Computed values

gaseous LaH(OMe)2, name: hydridodimethoxolanthanum; ωB97X-D3(BJ); net Hirshfeld charge on the La atom 0.98 e; Hirshfeld net atomic charge of the lone H substituent at the central La -0.30 e; net Hirshfeld charge per methoxo group -0.34 e
gaseous LaCl3(C2H4)⁻, doublet, anion of: trichloro(ethylene)lanthanum; ωB97X-D3(BJ); net Hirshfeld charge on the La atom 0.58 e; Hirshfeld q_min(Cl) -0.43 e; most positive Hirshfeld charge on a single Cl atom -0.41 e; net Hirshfeld charge on the ethylene ligand -0.32 e; Hirshfeld spin population on the La atom 0.25; minimum Hirshfeld spin population on any Cl atom 0.00
gaseous La(SiH3)3, name: tris(silyl)lanthanum; ωB97X-D3(BJ); net Hirshfeld charge on the La atom 0.79 e; least positive Hirshfeld charge on one silyl ligand -0.28 e; most positive Hirshfeld charge on one silyl ligand -0.22 e
gaseous La(OH), name: hydroxolanthanum; ωB97X-D3(BJ); net Hirshfeld charge on the La atom 0.28 e; OH group charge (Hirshfeld) -0.29 e
gaseous La(iPr-fmd)⁺, doublet, rearranged, cation of: (N,N'-diisopropylformamidinato)lanthanum; ωB97X-D3(BJ); net Hirshfeld charge on the La atom 0.82 e; Hirshfeld spin population on the La atom 0.90
gaseous LaCl, name: lanthanum monochloride; ωB97X-D3(BJ) (remark: a ground state's spin is unsure); net Hirshfeld charge on the La atom 0.31 e; net Hirshfeld charge on the Cl atom -0.31 e
gaseous LaHEt2, name: diethylhydridolanthanum; ωB97X-D3(BJ); net Hirshfeld charge on the La atom 0.75 e; Hirshfeld net atomic charge of the lone H substituent at the central La -0.30 e; Hirshfeld group charge per CH2CH3 unit -0.22 e
gaseous LaCl⁺, doublet, cation of: lanthanum monochloride; ωB97X-D3(BJ); net Hirshfeld charge on the La atom 1.21 e; net Hirshfeld charge on the Cl atom -0.21 e; Hirshfeld spin population on the La atom 0.99; Hirshfeld spin population on the Cl atom 0.01
gaseous LaCl2(NCO), name: dichloro(isocyanato)lanthanum; ωB97X-D3(BJ); net Hirshfeld charge on the La atom 1.08 e; net charge on each Cl atom from Hirshfeld population analysis -0.33 e; Hirshfeld charge on the isocyanato ligand -0.42 e
gaseous La(CF3)2⁺, singlet, rearranged, cation of: bis(trifluoromethyl)lanthanum; ωB97X-D3(BJ); net Hirshfeld charge on the La atom 1.12 e
gaseous La(SMe)3⁻, doublet, anion of: tris(methanethiolato)lanthanum; ωB97X-D3(BJ); net Hirshfeld charge on the La atom 0.14 e; Hirshfeld charge on each methanethiolato ligand -0.38 e; Hirshfeld spin population on the La atom 0.90; Hirshfeld spin population on each methanethiolato ligand 0.03
gaseous LaO, name: lanthanum monoxide; ωB97X-D3(BJ); net Hirshfeld charge on the La atom 0.59 e; net Hirshfeld charge on the O atom -0.59 e; Hirshfeld spin population on the La atom 1.00; Hirshfeld spin population on the O atom 0.00
gaseous La(SMe)3, name: tris(methanethiolato)lanthanum; ωB97X-D3(BJ); net Hirshfeld charge on the La atom 0.74 e; Hirshfeld charge on each methanethiolato ligand -0.25 e
gaseous LaH(OMe)2⁺, doublet, rearranged, cation of: hydridodimethoxolanthanum; ωB97X-D3(BJ); net Hirshfeld charge on the La atom 0.93 e; Hirshfeld spin population on the La atom 0.97
gaseous LaMe3⁻, doublet, anion of: trimethyllanthanum; ωB97X-D3(BJ); net Hirshfeld charge on the La atom 0.26 e; Hirshfeld charge on each CH3 ligand -0.42 e; Hirshfeld spin population on the La atom 0.92; Hirshfeld spin on each CH₃ ligand 0.03
gaseous La(OH)3⁺, doublet, cation of: trihydroxolanthanum; ωB97X-D3(BJ); net Hirshfeld charge on the La atom 1.37 e; lowest Hirshfeld charge on a single hydroxo ligand -0.25 e; max q_Hirshfeld(OH ligand) -0.06 e; Hirshfeld spin population on the La atom -0.02; lowest net Hirshfeld spin on a coordinated OH group 0.00; highest Hirshfeld fragment spin population among the hydroxido ligands 0.51
gaseous LaBr, name: lanthanum monobromide; ωB97X-D3(BJ) (remark: a ground state's spin is unsure); net Hirshfeld charge on the La atom 0.28 e; net Hirshfeld charge on the Br atom -0.28 e
gaseous LaMe2(OH)⁺, doublet, cation of: hydroxodimethyllanthanum; ωB97X-D3(BJ); net Hirshfeld charge on the La atom 1.22 e; lowest sum of Hirshfeld atomic charges over one CH3 ligand -0.22 e; highest signed partial charge on one Me ligand (Hirshfeld partitioning) 0.24 e; OH group charge (Hirshfeld) -0.24 e; Hirshfeld spin population on the La atom 0.14; minimum Hirshfeld spin population of an individual coordinated methyl group 0.00
gaseous La(iPrCp), name: (isopropylcyclopentadienyl)lanthanum; ωB97X-D3(BJ) (remark: a ground state's spin is unsure); net Hirshfeld charge on the La atom 0.17 e; Hirshfeld charge on the isopropylcyclopentadienyl ligand -0.17 e
gaseous LaF, name: lanthanum monofluoride; ωB97X-D3(BJ); net Hirshfeld charge on the La atom 0.36 e; net Hirshfeld charge on the F atom -0.36 e
gaseous LaHCl2⁻, doublet, anion of: dichlorohydridolanthanum; ωB97X-D3(BJ); net Hirshfeld charge on the La atom 0.16 e; net Hirshfeld charge on the H atom -0.31 e; net charge on each Cl atom from Hirshfeld population analysis -0.42 e; Hirshfeld spin population on the La atom 0.96; Hirshfeld spin population on the H atom 0.01; Hirshfeld spin population per Cl atom 0.01
gaseous LaCl2(SH)⁻, doublet, anion of: dichloro(sulfanyl)lanthanum; ωB97X-D3(BJ); net Hirshfeld charge on the La atom 0.24 e; net charge on each Cl atom from Hirshfeld population analysis -0.42 e; hydrosulphide ligand charge (Hirshfeld) -0.39 e; Hirshfeld spin population on the La atom 0.95; Hirshfeld spin population per Cl atom 0.02; Hirshfeld spin population on the sulfanyl ligand 0.02